Computed values

When the W(110)/P21/c-Hf0.5Zr0.5O2(001)/W(110) heterostructure in short circuit (8 cation planes thick, ordered alloy, clamped to the polar phase's lattice, twofold axis a along the polar phase's long axis, bcc W strained to fit the film, abrupt single-domain model, at the narrower of its two interfaces) is calculated with r2SCAN+rVV10 (remark: not checked against measurements; the film reconstructed here), the vertical distance between the outermost film cations and the electrode's surface plane is 2.75 Å, the buckling of the first electrode layer is 0.30 Å, the electrode Bader charge (half nearest the interface) is 1.49 e/nm², the average net charge on the film's outermost oxygen atoms from Bader analysis is -1.27 e and the greatest out-of-plane protrusion of the film's O atoms past its interfacial cation layer is 1.23 Å.
When ferroelectric t-BaTiO3(001) (P4mm) between (001)-oriented chromium plates with no voltage across them (17 cation planes thick, ending in BaO, bcc Cr strained to fit the film, abrupt single-domain model, polarity named as it started, at the interface that the polarization points toward) is calculated with r2SCAN+rVV10 (remark: not checked against measurements; the film lost most of its polarization as it relaxed), the vertical distance between the outermost film cations and the electrode's surface plane is 2.55 Å, the buckling of the first electrode layer is 0.40 Å, the electrode Bader charge (half nearest the interface) is 2.10 e/nm², the average net charge on the film's outermost oxygen atoms from Bader analysis is -1.25 e and the greatest out-of-plane protrusion of the film's O atoms past its interfacial cation layer is 0.60 Å.
When a short-circuited CoAl/BaTiO3/CoAl (001) heterostructure with Co-terminated CoAl and with BaTiO3 in the tetragonal P4mm phase (17 cation planes thick, ending in TiO2, CsCl-type CoAl strained to fit the film, abrupt single-domain model, at the interface that the polarization points away from) is calculated with r2SCAN+rVV10 (remark: not checked against measurements), the vertical distance between the outermost film cations and the electrode's surface plane is 1.96 Å, the buckling of the first electrode layer is 0.00 Å, the electrode Bader charge (half nearest the interface) is 1.53 e/nm², the average net charge on the film's outermost oxygen atoms from Bader analysis is -1.21 e and the greatest out-of-plane protrusion of the film's O atoms past its interfacial cation layer is 0.09 Å.
When a shorted capacitor of polar (Pca21) HfO2 (001) between Cu(111) electrodes (8 cation planes thick, fcc Cu strained to fit the film, abrupt single-domain model, polarization counted from cubic fluorite, at the interface that the polarization points toward) is calculated with r2SCAN+rVV10 (remark: not checked against measurements; the electrode is strained by up to 5.3%), the vertical distance between the outermost film cations and the electrode's surface plane is 2.56 Å, the buckling of the first electrode layer is 0.56 Å, the electrode Bader charge (half nearest the interface) is -1.76 e/nm², the average net charge on the film's outermost oxygen atoms from Bader analysis is -1.27 e and the greatest out-of-plane protrusion of the film's O atoms past its interfacial cation layer is 0.40 Å.
When a shorted capacitor of wurtzite ZnO (0001) between Si-ended CoSi2(111) electrodes (8 cation planes thick, fluorite-type CoSi2 strained to fit the film, abrupt single-domain model, at the interface that the polarization points away from) is calculated with r2SCAN+rVV10 (remark: not checked against measurements; an electrode reconstructed), the vertical distance between the outermost film cations and the electrode's surface plane is 2.42 Å, the buckling of the first electrode layer is 0.02 Å, the electrode Bader charge (half nearest the interface) is 5.62 e/nm², the average net charge on the film's outermost oxygen atoms from Bader analysis is -1.38 e and the greatest out-of-plane protrusion of the film's O atoms past its interfacial cation layer is 0.75 Å.
We ran r2SCAN+rVV10 on the short-circuited Ru(0001)/Pca2_1-Hf0.5Zr0.5O2(111)/Ru(0001) heterostructure (6 cation planes thick, ordered alloy, hcp Ru strained to fit the film, abrupt single-domain model, polarization counted from cubic fluorite, with La in place of all the outermost cations and 1/2 O removed for each outermost cation at its top interface, polarized away from the top interface, at the interface that the polarization points away from) (remark: not checked against measurements; the film reconstructed here) and found that its vertical distance between the outermost film cations and the electrode's surface plane is 3.07 Å, its buckling of the first electrode layer is 0.19 Å, its electrode Bader charge (half nearest the interface) is 0.78 e/nm², its average net charge on the film's outermost oxygen atoms from Bader analysis is -1.20 e and its greatest out-of-plane protrusion of the film's O atoms past its interfacial cation layer is 1.50 Å.
We ran r2SCAN+rVV10 on a zero-bias junction of FE ZrO2(001) (Pca2_1) with N-terminated TaN(111) on both sides (8 cation planes thick, rock-salt TaN strained to fit the film, abrupt single-domain model, polarization counted from cubic fluorite, polarity named as it started, at the interface that the polarization points away from) (remark: not checked against measurements; the film didn't stay uniform, so its phase and any polarization are only the starting ones; an electrode reconstructed; the film reconstructed here) and found that its vertical distance between the outermost film cations and the electrode's surface plane is 3.85 Å, its buckling of the first electrode layer is 0.25 Å, its electrode Bader charge (half nearest the interface) is 3.06 e/nm², its average net charge on the film's outermost oxygen atoms from Bader analysis is -1.26 e and its greatest out-of-plane protrusion of the film's O atoms past its interfacial cation layer is 1.62 Å.
We ran r2SCAN+rVV10 on a zero-bias junction of FE ZrO2(001) (Pca2_1) with Ti-terminated TiN(111) on both sides (4 cation planes thick, rock-salt TiN strained to fit the film, abrupt single-domain model, polarization counted from cubic fluorite, polarity named as it started, at the interface that the polarization points away from) (remark: not checked against measurements; the film distorted out of its phase; the film reconstructed here) and found that its vertical distance between the outermost film cations and the electrode's surface plane is 2.72 Å, its buckling of the first electrode layer is 0.19 Å, its electrode Bader charge (half nearest the interface) is 5.74 e/nm², its average net charge on the film's outermost oxygen atoms from Bader analysis is -1.42 e and its greatest out-of-plane protrusion of the film's O atoms past its interfacial cation layer is 1.60 Å.
When ferroelectric t-BaTiO3(001) (P4mm) between (001)-oriented vanadium plates with no voltage across them (17 cation planes thick, ending in BaO, bcc V strained to fit the film, abrupt single-domain model, polarity named as it started, at the interface that the polarization points toward) is calculated with r2SCAN+rVV10 (remark: not checked against measurements; the electrode is strained by up to 5.9%; the film lost most of its polarization as it relaxed), the vertical distance between the outermost film cations and the electrode's surface plane is 2.61 Å, the buckling of the first electrode layer is 0.55 Å, the electrode Bader charge (half nearest the interface) is 2.21 e/nm², the average net charge on the film's outermost oxygen atoms from Bader analysis is -1.30 e and the greatest out-of-plane protrusion of the film's O atoms past its interfacial cation layer is 0.52 Å.
When a zero-bias junction of w-Al0.67Sc0.33N(0001) with Al-terminated RuAl(001) on both sides (8 cation planes thick, ordered alloy with zigzag chains of the rarer cation, CsCl-type RuAl strained to fit the film, abrupt single-domain model, at the interface that the polarization points away from) is calculated with r2SCAN+rVV10 (remark: not checked against measurements; the electrode is strained by up to 5.5%), the vertical distance between the outermost film cations and the electrode's surface plane is 2.49 Å, the buckling of the first electrode layer is 0.58 Å, the electrode Bader charge (half nearest the interface) is 5.79 e/nm², the average net charge on the film's outermost nitrogen atoms from Bader analysis is -2.28 e and the greatest out-of-plane protrusion of the film's N atoms past its interfacial cation layer is 0.66 Å.
When the short-circuited Pt(111)/Pca2_1-Hf0.5Zr0.5O2(001)/Pt(111) heterostructure (8 cation planes thick, ordered alloy, fcc Pt strained to fit the film, abrupt single-domain model, polarization counted from cubic fluorite, at the interface that the polarization points toward) is calculated with r2SCAN+rVV10 (remark: not checked against measurements; the electrode is strained by up to 5.7%; an electrode reconstructed), the vertical distance between the outermost film cations and the electrode's surface plane is 2.36 Å, the buckling of the first electrode layer is 0.08 Å, the electrode Bader charge (half nearest the interface) is -2.70 e/nm², the average net charge on the film's outermost oxygen atoms from Bader analysis is -1.18 e and the greatest out-of-plane protrusion of the film's O atoms past its interfacial cation layer is 0.23 Å.
We ran r2SCAN+rVV10 on a shorted capacitor of polar (Pca21) HfO2 (001) between N-ended MoN(0001) electrodes (8 cation planes thick, NiAs-type MoN strained to fit the film, abrupt single-domain model, polarization counted from cubic fluorite, polarity named as it started, at the interface that the polarization points away from) (remark: not checked against measurements; the electrode is strained by up to 5.7%; the film didn't stay uniform, so its phase and any polarization are only the starting ones; an electrode reconstructed; the film reconstructed here) and found that its vertical distance between the outermost film cations and the electrode's surface plane is 3.71 Å, its buckling of the first electrode layer is 0.27 Å, its electrode Bader charge (half nearest the interface) is 2.29 e/nm², its average net charge on the film's outermost oxygen atoms from Bader analysis is -1.16 e and its greatest out-of-plane protrusion of the film's O atoms past its interfacial cation layer is 1.46 Å.
When a shorted capacitor of polar (Pca21) HfO2 (001) between NiO2-ended LaNiO3(001) electrodes (8 cation planes thick, cubic perovskite LaNiO3 strained to fit the film, abrupt single-domain model, polarization counted from cubic fluorite, at the interface that the polarization points away from) is calculated with r2SCAN+rVV10 (remark: not checked against measurements; the electrode is strained by up to 6.6%; an electrode reconstructed), the vertical distance between the outermost film cations and the electrode's surface plane is 2.56 Å, the buckling of the first electrode layer is 1.04 Å, the electrode Bader charge (half nearest the interface) is -1.21 e/nm², the average net charge on the film's outermost oxygen atoms from Bader analysis is -1.03 e and the greatest out-of-plane protrusion of the film's O atoms past its interfacial cation layer is 0.93 Å.
When ferroelectric t-PbTiO3(001) (P4mm) between (001)-oriented silver plates with no voltage across them (17 cation planes thick, ending in PbO, fcc Ag strained to fit the film, abrupt single-domain model, at the interface that the polarization points away from) is calculated with r2SCAN+rVV10 (remark: not checked against measurements; the electrode is strained by up to 5.0%), the vertical distance between the outermost film cations and the electrode's surface plane is 2.69 Å, the buckling of the first electrode layer is 0.36 Å, the electrode Bader charge (half nearest the interface) is 1.54 e/nm², the average net charge on the film's outermost oxygen atoms from Bader analysis is -1.22 e and the greatest out-of-plane protrusion of the film's O atoms past its interfacial cation layer is 0.32 Å.
When the short-circuited Zr(0001)/Pca2_1-Hf0.5Zr0.5O2(001)/Zr(0001) heterostructure (8 cation planes thick, ordered alloy, hcp Zr strained to fit the film, abrupt single-domain model, polarization counted from cubic fluorite, at the interface that the polarization points away from) is calculated with r2SCAN+rVV10 (remark: not checked against measurements; the electrode is strained by up to 6.6%; an electrode reconstructed), the vertical distance between the outermost film cations and the electrode's surface plane is 2.80 Å, the buckling of the first electrode layer is 1.20 Å, the electrode Bader charge (half nearest the interface) is 6.34 e/nm², the average net charge on the film's outermost oxygen atoms from Bader analysis is -1.40 e and the greatest out-of-plane protrusion of the film's O atoms past its interfacial cation layer is 1.76 Å.
When a short-circuited SrVO3(001)/wurtzite AlN(0001)/SrVO3(001) capacitor with VO2-terminated electrodes (8 cation planes thick, cubic perovskite SrVO3 strained to fit the film, abrupt single-domain model, at the interface that the polarization points away from) is calculated with r2SCAN+rVV10 (remark: not checked against measurements; an electrode reconstructed), the vertical distance between the outermost film cations and the electrode's surface plane is 2.79 Å, the buckling of the first electrode layer is 1.01 Å, the electrode Bader charge (half nearest the interface) is 2.68 e/nm², the average net charge on the film's outermost nitrogen atoms from Bader analysis is -2.17 e and the greatest out-of-plane protrusion of the film's N atoms past its interfacial cation layer is 0.82 Å.
We ran r2SCAN+rVV10 on the short-circuited W/o-ZrO2/W heterostructure (polar Pca2_1 phase, all layers (111)-oriented) (6 cation planes thick, bcc W strained to fit the film, abrupt single-domain model, polarization counted from cubic fluorite, at the interface that the polarization points toward) (remark: not checked against measurements; the electrode is strained by up to 7.2%) and found that its vertical distance between the outermost film cations and the electrode's surface plane is 2.63 Å, its buckling of the first electrode layer is 0.09 Å, its electrode Bader charge (half nearest the interface) is 0.05 e/nm², its average net charge on the film's outermost oxygen atoms from Bader analysis is -1.32 e and its greatest out-of-plane protrusion of the film's O atoms past its interfacial cation layer is 0.81 Å.
We ran r2SCAN+rVV10 on a zero-bias junction of FE Hf0.5Zr0.5O2(001) (Pca2_1) with C-terminated TaC(111) on both sides (8 cation planes thick, ordered alloy, rock-salt TaC strained to fit the film, single domain, polarization counted from cubic fluorite, at the interface that the polarization points toward) (remark: not checked against measurements; an electrode reconstructed; an interface reacted; the film reconstructed here) and found that its vertical distance between the outermost film cations and the electrode's surface plane is 1.61 Å, its buckling of the first electrode layer is 0.86 Å, its electrode Bader charge (half nearest the interface) is -1.85 e/nm², its average net charge on the film's outermost oxygen atoms from Bader analysis is -1.27 e and its greatest out-of-plane protrusion of the film's O atoms past its interfacial cation layer is 2.09 Å.
We ran r2SCAN+rVV10 on a shorted capacitor of tetragonal (P4mm) KNbO3 (001) between Ag(001) electrodes (16 cation planes thick, ending in NbO2 below and KO above, fcc Ag strained to fit the film, abrupt single-domain model, polarized toward the top interface, reached by spontaneous reversal from the opposite polarity, at the interface that the polarization points toward) (remark: not checked against measurements) and found that its vertical distance between the outermost film cations and the electrode's surface plane is 2.90 Å, its buckling of the first electrode layer is 0.31 Å, its electrode Bader charge (half nearest the interface) is 0.16 e/nm², its average net charge on the film's outermost oxygen atoms from Bader analysis is -1.15 e and its greatest out-of-plane protrusion of the film's O atoms past its interfacial cation layer is -0.03 Å.
We ran r2SCAN+rVV10 on a short-circuited metal-insulator-metal stack (metal: Mo(110), insulator: wurtzite Al0.67Sc0.33N(0001)) (8 cation planes thick, ordered alloy with zigzag chains of the rarer cation, bcc Mo strained to fit the film, abrupt single-domain model, with 2/3 N added for each outermost cation at its top interface, polarized away from the top interface, at the interface that the polarization points toward) (remark: not checked against measurements; an electrode reconstructed) and found that its vertical distance between the outermost film cations and the electrode's surface plane is 2.60 Å, its buckling of the first electrode layer is 0.40 Å, its electrode Bader charge (half nearest the interface) is -3.12 e/nm², its average net charge on the film's outermost nitrogen atoms from Bader analysis is -2.21 e and its greatest out-of-plane protrusion of the film's N atoms past its interfacial cation layer is -0.36 Å.
We ran r2SCAN+rVV10 on a zero-bias junction of FE HfO2(001) (Pca2_1) with N-terminated VN(111) on both sides (8 cation planes thick, rock-salt VN strained to fit the film, abrupt single-domain model, polarization counted from cubic fluorite, at the interface that the polarization points away from) (remark: not checked against measurements; an electrode reconstructed; the film reconstructed here) and found that its vertical distance between the outermost film cations and the electrode's surface plane is 3.47 Å, its buckling of the first electrode layer is 1.70 Å, its electrode Bader charge (half nearest the interface) is 2.01 e/nm², its average net charge on the film's outermost oxygen atoms from Bader analysis is -1.18 e and its greatest out-of-plane protrusion of the film's O atoms past its interfacial cation layer is 1.53 Å.
When a shorted capacitor of tetragonal (P4mm) PbTiO3 (001) between VN(001) electrodes (17 cation planes thick, ending in TiO2, rock-salt VN strained to fit the film, abrupt single-domain model, at the interface that the polarization points away from) is calculated with r2SCAN+rVV10 (remark: not checked against measurements; the electrode is strained by up to 5.3%), the vertical distance between the outermost film cations and the electrode's surface plane is 2.34 Å, the buckling of the first electrode layer is 0.11 Å, the electrode Bader charge (half nearest the interface) is 4.01 e/nm², the average net charge on the film's outermost oxygen atoms from Bader analysis is -1.21 e and the greatest out-of-plane protrusion of the film's O atoms past its interfacial cation layer is 0.34 Å.
When a P4mm PbTiO3(001) ferroelectric capacitor with RuO2-terminated SrRuO3(001) top and bottom electrodes in short circuit (17 cation planes thick, ending in PbO, at -1% biaxial strain, cubic perovskite SrRuO3 strained to fit the film, abrupt single-domain model, at the interface that the polarization points toward) is calculated with r2SCAN+rVV10 (remark: not checked against measurements), the vertical distance between the outermost film cations and the electrode's surface plane is 1.70 Å, the buckling of the first electrode layer is 0.15 Å, the electrode Bader charge (half nearest the interface) is -3.13 e/nm², the average net charge on the film's outermost oxygen atoms from Bader analysis is -1.17 e and the greatest out-of-plane protrusion of the film's O atoms past its interfacial cation layer is -0.37 Å.
When a shorted capacitor of wurtzite Al0.67Sc0.33N (0001) between Pt(111) electrodes (10 cation planes thick, ordered alloy with zigzag chains of the rarer cation, fcc Pt strained to fit the film, abrupt single-domain model, at the interface that the polarization points away from) is calculated with r2SCAN+rVV10 (remark: not checked against measurements), the vertical distance between the outermost film cations and the electrode's surface plane is 2.57 Å, the buckling of the first electrode layer is 0.39 Å, the electrode Bader charge (half nearest the interface) is 0.65 e/nm², the average net charge on the film's outermost nitrogen atoms from Bader analysis is -1.82 e and the greatest out-of-plane protrusion of the film's N atoms past its interfacial cation layer is 0.50 Å.